Calculated properties

When B substituting for Si next to a N-on-O antisite in sinoite (disilicon dinitride oxide) (charge -1, spin 1/2, about C1 symmetry, nucleus: N with 3 Si at 1.71 to 1.74 Å, 2.72 Å from the atom with the most spin) is calculated with HSE06 hybrid DFT, the N$_p$↑ − N$_p$↓ in the atom's PAW sphere is 0.024 electrons.

When Al substituting for Hf next to Sc substituting for Hf in ferroelectric orthorhombic hafnium(IV) oxide (charge -1, spin 1/2, about C1 symmetry, nucleus: O with 1 Sc at 2.04 Å and 2 Hf at 2.09 to 2.15 Å, 2.81 Å from the atom with the most spin) is calculated with HSE06 hybrid DFT (remark: this charge is never the stable one; the electron may be partly the host's own), the N$_p$↑ − N$_p$↓ in the atom's PAW sphere is 0.029 electrons.

We ran HSE06 hybrid DFT on Y on Al's site next to a vacancy of Al in wurtzite AlN (space group P63mc) (charge -1, spin 1, about Cs symmetry, nucleus: N with 3 Al at 1.86 to 1.88 Å, with the most spin, mean of 2 alike) and found that its N$_p$↑ − N$_p$↓ in the atom's PAW sphere is 0.488 electrons.

We ran HSE06 hybrid DFT on Al on Ge's site next to Al on Ge's site in rutile GeO2 (space group P42/mnm) (charge -1, spin 1/2, about Cs symmetry, nucleus: O with 3 Ge at 1.89 to 1.90 Å, 2.66 Å from the atom with the most spin, mean of 2 alike) and found that its N$_p$↑ − N$_p$↓ in the atom's PAW sphere is 0.019 electrons.

When Mg substituting for B next to O substituting for N in h-boron nitride (space group P6$_3$/mmc) (at the measured lattice, charge +1, spin 1/2, about Cs symmetry, nucleus: N with 3 B at 1.44 to 1.45 Å, 2.43 Å from the atom with the most spin, mean of 2 alike, the higher in isotropic coupling's size of 2 such) is calculated with HSE06 hybrid DFT, the N$_p$↑ − N$_p$↓ in the atom's PAW sphere is 0.021 electrons.

We ran HSE06 hybrid DFT on N substituting for O next to Zn substituting for Al in α-aluminum(III) oxide (charge 0, spin 1, about C1 symmetry, nucleus: O with 3 Al at 1.83 to 1.93 Å and 1 Zn at 2.14 Å, 2.68 Å from the atom with the most spin) and found that its N$_p$↑ − N$_p$↓ in the atom's PAW sphere is 0.062 electrons.

When Al substituting for Sn next to Al substituting for Sn in rutile tin(IV) oxide (charge -1, spin 1/2, about Cs symmetry, nucleus: O with 2 Al at 2.11 to 2.16 Å and 1 Sn at 2.21 Å, with the most spin) is calculated with HSE06 hybrid DFT, the N$_p$↑ − N$_p$↓ in the atom's PAW sphere is 0.720 electrons.

When Si on Hf's site next to Si on Hf's site in HfSiO4 (space group I41/amd) (charge +3, spin 3/2, about C1 symmetry, nucleus: O with 1 Si at 1.71 Å and 1 Hf at 2.33 Å, 3.05 Å from the atom with the most spin) is calculated with HSE06 hybrid DFT, the N$_p$↑ − N$_p$↓ in the atom's PAW sphere is 0.705 electrons.